Simulation summary

* zinc blende GaN co-doped with 25% Be and 25% Ge on the cation sites, zero external stress, random alloy modelled by one Ga$_{24}$Be$_{12}$Ge$_{12}$N$_{48}$ SQS: DFT (LDA) (remark: the same calculation in HSE06 missed its lab check) theoretical band-gap energy (counting any defect levels) 2.22 eV
* amorphous InGaO_x (In/Ga = 1/5), O atom (of a hydroxyl; neighbours Ga at 2.00 Å (which has 5 O), In at 2.17 Å (6 O), In at 2.43 Å (5 O); H at 0.981 Å; 0.98 Å from the defect) at an O vacancy holding two H (charge +2; as one H on metal and a hydroxyl; the missing O was bonded to 3 Ga; nearest metals Ga at 1.9 Å, Ga at 2.2 Å, Ga at 2.3 Å, In at 3.5 Å and Ga at 3.7 Å): LAK on r2SCAN geometries (remark: such values missed their lab check; a learned potential made the glass) NQCC C_Q for ¹⁷O 5.24 MHz, EFG asymmetry parameter η 0.87
* HfO$_{2}$(001) (monoclinic, hydroxylated, bridging OH at 7.6 nm⁻²), F atom (in F5Mo; bonded to Mo; accepting an H bond from O; one of 4 alike) of reacted MoF6 (split into F5MoO (with O from the slab, on Hf) and F (on Hf)), areal coverage of 0.95 per square nanometer: r2SCAN+rVV10 (remark: other products may be lower) bond distance R(F–Mo) 1.88 angstrom, H-bond distance as acceptor, measured to the H on the donor O 1.86 angstrom, perpendicular height above the outermost heavy atom of the adsorbate-free substrate 2.4 angstrom
* bare GaN(10-10), ordered monolayer of the amine C18H39N (R-NH2 → RNH2*, R = octadecyl), 2.43 molecules per nm², 2 per cell: r2SCAN+rVV10 on rev-vdW-DF2 geometries (remark: not checked against measurements; protons moved, so the layer isn't quite the equation's product) average reaction energy per adsorbate (uncoated surface and gas as reference, negative = favourable) -3.59 eV
* amorphous InZnO_x (In/Zn = 5/1), In atom (bonded to 6 O; to 5 O without the defect; 2.82 Å from the defect) at interstitial H (charge +1; as a hydroxyl; nearest metals In at 2.7 Å, Zn at 2.7 Å, In at 2.8 Å, In at 2.9 Å and In at 3.2 Å): DFT-r2SCAN (remark: such values missed their lab check, which had only other elements; a learned potential made the glass; includes a lasting rearrangement of the glass) quadrupole coupling constant C_Q of ¹¹⁵In 340 MHz, EFG asymmetry parameter η 0.26
* a CuInP2S6-type monolayer of CuInP2Se6, at +2% biaxial strain, relaxed from a polar start, dipole pointing up: DFT-PBEsol (remark: the same calculation in r2SCAN+rVV10 missed its lab check) vertical position of the mobile cation relative to the layer centre (positive up) 1.303 angstrom
* gaseous CH2FCl, name: chlorofluoromethane: binary-encounter-Bethe (BEB) theory on G0W0 levels//ωB97X-D3(BJ) (remark: not checked against measurements) total EI cross section (12 eV) 0.00981 Å², total EI cross section (15 eV) 0.588 Å², total EI cross section (20 eV) 1.89 Å², total EI cross section (30 eV) 4.12 Å², total EI cross section (50 eV) 6.22 Å², total EI cross section (70 eV) 6.83 Å²
* α-cristobalite SiO$_{2}$(101) surface with 4.9 OCH$_{3}$ groups per nm², reacted O2 (turned into HO2 (with H from the slab, on C)), areal coverage of 0.61 per square nanometer: r2SCAN on r2SCAN+rVV10 geometries (remark: other products may be lower) vacuum level (VL) shift due to the adsorbate, referenced to the adsorbate-free surface 0.27 eV
* aq. reaction forming Si(OH)$_{4}$ plus Si(OH)(OSiH$_{3}$)$_{3}$ from H$_{2}$O plus Si(OH)$_{3}$(OSi(OSiH$_{3}$)$_{3}$), 1 M undissociated species in pure water, implicit solvent only: DLPNO-CCSD(T)/CBS//B3LYP-D4 plus ωB97M-V/SMD solvation (remark: checked against only a few measurements) G(products) − G(reactants) at 25 °C 3.6 kJ mol⁻¹
* In-Ga-Zn oxide (amorphous, 1:1:4 metal atomic ratio), Ga atom (with a share of the trapped electrons; neighbours O at 1.91, 1.91 and 1.93 Å; nearest metal Zn at 2.56 Å; 1.54 Å from the defect) at an O vacancy (charge 0; the missing O was bonded to 1 Ga and 2 Zn; nearest metals Ga at 1.5 Å, Zn at 1.7 Å, Zn at 2.2 Å, Zn at 3.1 Å and Zn at 3.2 Å): LAK ΔSCF on r2SCAN geometries (remark: not checked against measurements; a learned potential made the glass) Ga 2p core-level shift (CLS) from the mean Ga binding energy in the pristine film -0.26 eV
* gaseous Se(tBu)2, name: bis(tert-butyl)selenium: B2GP-PLYP-D3(BJ)//ωB97X-D3(BJ) vertical ionization potential 7.75 eV
* SiGe (F-43m) with N on 0.926% of the Ge sites (2.2×10²⁰ cm⁻³), ordered alloy, periodic array of neutral dopants, at the undoped r2SCAN lattice, site symmetry 3m, no spin-orbit coupling: LAK on r2SCAN geometries (remark: not checked against measurements) ΔE$_{VBM}$ (doped minus undoped, host cores aligned) -0.010 eV, remaining spectral weight at the top of the valence band 95 %, N share of the VB edge 0.5 %, VB edge exchange splitting (minority spin minus majority spin) -0.010 eV, ΔE$_{CBM}$ (doped minus undoped, host cores aligned) -0.014 eV, fraction of spectral weight preserved at the conduction band edge 74 %
* [CoBr(H$_{2}$O)$_{5}$]⁺(aq) + Br⁻(aq) ⇌ [CoBr$_{2}$(H$_{2}$O)$_{4}$](aq) + H$_{2}$O: ωB97M-V/SMD//B3LYP-D4 with 12 explicit outer waters (remark: this method missed its lab check; the method's mean absolute error on like measurements is 2.5 log units) lg K for complex formation at 25 °C -2.8, Δ$_{r}$G° at 25 °C 15.9 kJ mol⁻¹
* In-Ga-Zn oxide (amorphous, 1:3:6 metal atomic ratio), O atom (bonded to 2 Ga and 1 Zn; 3.71 Å from the defect) at interstitial H (charge +1; as a hydroxyl; nearest metals Ga at 2.4 Å, Zn at 2.6 Å, Zn at 2.6 Å, Ga at 2.8 Å and Zn at 3.1 Å): HSE06 on r2SCAN geometries (remark: such values missed their lab check; a learned potential made the glass) NQCC C_Q for ¹⁷O 4.56 MHz
* the aqueous cleavage of the Si-C bond of SiF3-CH3 (a cluster model of a low-k organosilicate) by F⁻, 6 further explicit waters, etchant at 1 mol/L, associative path: ωB97M-V/C-PCM//B3LYP-D4 (remark: this method missed its lab check) largest free energy barrier at 25 °C measured from the reactants or any preceding minimum 122.7 kJ mol⁻¹, lg(k/s⁻¹) per bond from Eyring theory at 25 °C and c(etchant) = 1 mol/L -8.7
* the reaction MoF6* → MoF5* + F* on Mo(110) precovered with 10.7 CO per nm², 1.12 nm² cell: harmonic transition-state theory on rev-vdW-DF2 (remark: this method missed its lab check on clean surfaces' barriers; any barrier to entering the layer is left out; may be too fast, as any rise to the separated fragments isn't counted) log10 of the probability of reaction per impinging gas molecule at 300 °C, provided the layer does not block it -5.2
* wurtzite AlN [P63mc], Zr on Al's site next to interstitial N, charge 0, atom: Al with 5 N at 1.90 to 1.93 Å, 1.9 Å from the defect: DFT-r2SCAN net Bader charge on Al in the ground state 2.43 e, shift in the QTAIM atomic charge of Al from its value in the defect-free crystal 0.03 e
* cubic Y$_{2}$O$_{3}$ [Ia$\bar{3}$, No. 206], F–Si defect pair (F$_{\mathrm{O}}$–Si$_{\mathrm{Y}}$), charge 0, C1 symmetry, atom: the defect's Si, with 3 O and 3 Y as neighbours: DFT-r2SCAN single-atom spring constant k$_{max}$ along the stiffest direction with all other atoms clamped 30.5 eV/Å², on-site IFC (intermediate axis, other atoms fixed) 28.2 eV/Å², on-site IFC (softest axis, other atoms fixed) 21.9 eV/Å²
* carbon adatom layer on the aluminum-terminated Ni$_{2}$Al$_{3}$(10$\bar{1}$1) surface, cell cross-section 1.21 nm^2: optB88-vdW//rev-vdW-DF2 (remark: not checked against measurements; lies above a mixture of thinner and denser layers in rev-vdW-DF2) E$_{f}$ per adsorbate at 5.0 nm⁻² (average, referenced to CH$_{4}$(g) and H$_{2}$(g)) 1.60 eV
* cyclo[C(CH$_{3}$)(SiI$_{2}$)CHCHCHCH]* dissociating to (MeCp)* + SiI$_{2}$* on the silicon-terminated HfSi(210) surface (axes b < c < a): optB88-vdW//rev-vdW-DF2 (remark: the same calculation in rev-vdW-DF2 missed its lab check) barrier height from the adsorbed reactant to the transition state 0.90 eV
* InGaZnO$_{4}$:W (R3m) at a doping concentration of 7.7×10²⁰ cm⁻³ (6.25% of Zn replaced), Ga and Zn in separate layers, periodic neutral dopants, undoped r2SCAN lattice, site symmetry 3m, no SOC: DFT-r2SCAN (remark: the same calculation in HSE06 missed its lab check) increase in the optical gap ΔE$_{g}$,opt (undoped host, rigid bands, equal electron density) 1.439 eV, rigid-band electron optical effective mass of the undoped host at equal carrier density 0.498 m0, unscreened free-carrier plasma energy from rigid filling of the undoped host's conduction bands to the same electron concentration 2.06 eV
* slab of Si(110) whose top-layer atoms are each capped with one F, etch step (*Si)SiF3 + H2O(g) → *SiH + SiF3(OH)(g) (H2O breaking the last Si-Si back bond; once the site has reacted with 2 F2), supercell cross-section 1.25 nm²: r2SCAN+rVV10 (remark: its k-points omit Γ, so the gap may be too wide) highest occupied level of the slab relative to the vacuum level before reaction -7.05 eV, energy of the lowest unoccupied state of the initial slab, referenced to vacuum -5.03 eV
* TaN(100) (cubic, clean, distorted), surface Ta atom (bonded to 5 N and H, and to C of the adsorbate; 0.7 Å below the adsorbate-free surface's top heavy atom; one of 2 alike) beside intact adsorbed InMe3, areal coverage of 0.65 per square nanometer: r2SCAN ΔSCF on r2SCAN+rVV10 geometries (remark: its lab check passed, but had no case like this; the thin slab distorts; the surface is metastable, as it has a lower form; the slab is probably too thin, so it may be 0.4 eV off; its calibration, in a metal, may not carry over; at best metastable, as a reacted form is lower) E$_{B}$(Ta 4f7/2) (E$_{F}$ = 0, calibrated to one experimental line) 23.97 eV
* amorphous Ga-Zn oxide (Ga:Zn = 5:1), O atom (bonded to 3 Ga; 2.66 Å from the defect) at an O vacancy holding two H (charge 0; as two H on metals; the missing O was bonded to 2 Ga and 1 Zn; nearest metals Ga at 1.7 Å, Ga at 1.9 Å, Zn at 2.0 Å, Ga at 3.0 Å and Ga at 3.2 Å): DFT-r2SCAN (remark: such values missed their lab check; a learned potential made the glass) NQCC C_Q for ¹⁷O 5.93 MHz, EFG asymmetry parameter η 0.33